Task: estimate the r2SCAN result for BaSrSn2Se3S (space group P21).
Answer: heat of formation -1.4 eV/atom

Q: What does r²SCAN+rVV10 give for Cs2HgSe (space group Fm-3m)?
A: The total magnetic moment per atom is 0.0 μB/atom.

Task: estimate the r²SCAN+U result for the (311) face of spinel Fe₂ZnO₄ (space group Fd3̄m) (remark: may be polar).
Answer: surface energy 1.4 J/m²

Task: estimate the HSE06 result for In₄P₃N₉ (space group P2₁).
Answer: volume per atom 13 Å³ per atom

Task: estimate the r2SCAN result for La2O2(SO4) (space group C2/c).
Answer: B0 111 GPa

Task: estimate the HSE06 result for MgCdSi2As4 (space group I-4).
Answer: calculated smallest direct band-gap energy Eg,dir 1.87 eV

Task: estimate the r2SCAN result for the (111) face of CoFeMn (space group P2₁/m).
Answer: surface energy 2.1 J/m²

Q: What does r2SCAN give for Cu₄Ni₁₅Fe (space group P2₁/m)?
A: The G is 88 GPa and the elastic modulus is 230 GPa.

Q: What does r2SCAN give for the (111) face of V₄Ba₁₂O₁₉ (space group C2/m)?
A: The surface energy is 0.6 J/m².

Task: estimate the r²SCAN+rVV10 result for Be₃HgTe₄ (space group P4̄3m).
Answer: heat of formation -0.3 eV/atom

Q: What does r2SCAN give for AlTi₃B₄N₂ (space group P6₃/mmc)?
A: The heat of formation is -1.3 eV/atom.

Task: estimate the RPA, on RPBE's structures result for the (111̄) face of Al₂WTi₃Si₆ (space group Cm) (sites: 2).
Answer: RPA adsorption energy of CO -1.24 eV